Calculated properties

An In atom (with a share of the trapped electrons; neighbours O at 2.10, 2.21, 2.34 and 2.41 Å; nearest metal In at 2.98 Å; 2.09 Å from the defect) at an O vacancy holding one H (charge -1; as H on metal; the missing O was bonded to 2 Ga and 1 Zn; nearest metals In at 2.0 Å, In at 2.1 Å, In at 2.4 Å, Ga at 2.8 Å and Ga at 3.5 Å) in amorphous InGaZnO4 was studied in r2SCAN ΔSCF (remark: not checked against measurements; a learned potential made the glass; it may ionize in a larger cell; metals trap two of the electrons, and in HSE06 such forms are almost never as stable as charge +1; without the cell's charged background, about 0.2 eV higher per unit of positive charge), where its core-level In 3d binding-energy shift (relative to its element's mean in the defect-free film) equals -0.85 eV.
gaseous [GaCl2(NEtMe)]2 was studied in PBE0-D3(BJ), where its Ga-Cl distance (centre to ligand) equals 2.146 Å, its Ga-N distance (centre to ligand) equals 1.992 Å, its intrinsic atomic orbital charge on the central Ga equals 0.80 e, its Bader charge on the central Ga equals 1.66 e and its distance between the two central atoms equals 2.812 Å.
A vacancy of Si next to interstitial Li in diamond cubic Si [Fd-3m] (net spin 3 μB at charge 0 and 2 μB at charge -1) was studied in HISS + one-dimensional multiphonon theory with HSE06 coupling (remark: the spin is unsure; from an extrapolated curve; such values missed their lab check badly, and real capture can be far faster), where its direct multiphonon capture cross-section at 300 K (electron capture at charge 0) equals 1.8e-16 cm².
Within r2SCAN+rVV10, calcium-doped Hf₀.₅Zr₀.₅O₂, monoclinic P21/c polymorph, 3.12% cation-site substitution, 1.56% of O sites vacant as compensation (epitaxially strained to the (001) plane of the polar phase at -1% biaxial strain, in its own lowest-energy orientation, single Zr₁₆Hf₁₅CaO₆₃ SQS) (remark: not checked against measurements) is found to have a mean static permittivity (at fixed strain) of 17.8, a static permittivity normal to the film (at fixed strain, with its long axis along the film's normal and its twofold axis in the film's plane) of 15.3, a mean optical permittivity of 4.70, a lowest principal static permittivity (at fixed strain) of 14.9, a middle principal static permittivity (at fixed strain) of 18.9 and a highest principal static permittivity (at fixed strain) of 19.6.
An O atom (bonded to 3 In and 1 Zn; 3.63 Å from the defect) at an O vacancy holding one H (charge -1; as H on metal; the missing O was bonded to 1 In, 1 Ga and 2 Zn; nearest metals In at 1.4 Å, In at 2.1 Å, In at 2.1 Å, Zn at 3.0 Å and Ga at 3.4 Å) in amorphous In-Ga-Zn oxide (In:Ga:Zn = 4:2:3) was studied in LAK on r2SCAN geometries (remark: such values missed their lab check; a learned potential made the glass; metals trap two of the electrons, and in HSE06 such forms are almost never as stable as charge +1), where its quadrupole coupling C_Q of ¹⁷O equals -2.19 MHz.
Within LDA on r2SCAN geometries, the inclusion of four cubically stacked layers on (0001) in CdS [No. 186] (for the two interfaces together) (remark: not checked against measurements) is found to have a fault energy of 9.3 mJ/m².
gaseous Zr(OH) (name: hydroxozirconium) was studied in ωB97X-D3(BJ), where its zero-point energy equals 0.329 eV.
Within HSE06, Cl_C in cubic diamond (C) (charge +1, spin 1, about C2v symmetry) (remark: such values missed their lab check; not corrected for spin contamination) is found to have a zero-field splitting D (spin-spin part only) of 3799 MHz and a size of the zero-field splitting E (spin-spin part only) of 1029 MHz.
Within HSE06 (relaxed in HSE06), O at an interstitial site in amorphous Ga-Zn oxide (Ga:Zn = 2:1 at. ratio) (O_a–O_b peroxo species when q = 0, r(O_a–Ga) = 1.86, 1.92 Å, r(O_b–Ga) = 2.04 Å, r(O_b–Zn) = 2.11 Å) (remark: a learned potential made the glass; not checked against measurements, and a related check on crystals missed; one site in one model; a lower form of another sort isn't counted) is found to have an effective correlation energy U of -0.61 eV.
Within PBE0-D3(BJ), gaseous BH2(OiPr) is found to have a dipole moment of 1.82 D, a HOMO energy of -8.48 eV, a computed HOMO-LUMO gap of 8.06 eV, a zero-point energy of 315.5 kJ/mol, a standard entropy at 298 K of 325 J/(mol K) and a harmonic wavenumber of the strongest infrared band of 2642 cm-1.
Within RPBE//r2SCAN+rVV10, the etch step (*O)SiF3 + CHF3(g) → *OCHF2 + SiF4(g) (CHF3 breaking the last Si-O back bond; once the site has reacted with 2 HF) on α-cristobalite SiO₂(101) with a surface fluorine density of 4.9 nm⁻² (supercell cross-section 1.63 nm²) (remark: not checked against measurements) is found to have an adsorption energy before reaction (negative if bound) of 0.15 eV, a reaction energy (from the separated reactants to the separated products) of -0.13 eV, a reaction energy (from the separated reactants to the adsorbed products, before desorption) of 0.06 eV and a desorption energy of the gaseous product of -0.19 eV.
the gas-phase dissociative electron attachment e⁻ + Rh(MeCp)(C2H4) → Rh(C2H4)⁻ + MeCp was studied in r2SCAN-D4//ωB97X-D3(BJ) (remark: not checked against measurements), where its thermochemical threshold energy at 0 K equals 2.61 eV.
Within optB88-vdW//rev-vdW-DF2, Ru(acac)(CO)₂* dissociation on Ru(101̄1) (forming Ru(CO)₂* + acac*) (acac: acetylacetonate) (remark: this method puts whole depositions too far uphill) is found to have a reaction energy (each species adsorbed separately) of -0.29 eV.
the decomposition of surface-bound BHOH to surface-bound BOH and hydrogen adatom on Mo(321) was studied in harmonic transition-state theory on r2SCAN+rVV10//rev-vdW-DF2 (remark: the same calculation in rev-vdW-DF2 missed its lab check on barriers), where its log10 of the forward rate constant in s⁻¹ (200 °C) equals 12.0, its log10 of the forward rate constant in s⁻¹ (300 °C) equals 12.2, its log10 of the forward rate constant in s⁻¹ (400 °C) equals 12.4 and its log10 of the backward rate constant in s⁻¹ (300 °C, per site at unit coverages) equals 8.6.
a lone copper adatom on a pseudomorphic Ag monolayer film on W(110) was studied in transition-state theory on RPBE with r2SCAN+rVV10's prefactor (remark: not checked against measurements; the clean slab's structure differs between functionals; the added element's arrangement is assumed), where its rate per path of hopping in the easiest direction (25 °C) equals 1.3e+08 s⁻¹, its rate per path of hopping in the easiest direction (100 °C) equals 9.2e+08 s⁻¹, its rate per path of hopping in the easiest direction (250 °C) equals 8.5e+09 s⁻¹ and its rate per path of hopping in the easiest direction (400 °C) equals 2.9e+10 s⁻¹.
adsorbed CHCCHCCH on Al-terminated RuAl(100) was studied in RPBE//rev-vdW-DF2 (remark: the same calculation in rev-vdW-DF2 missed its lab check), where its formation energy (against CH4(g) and H2(g)) equals 8.11 eV.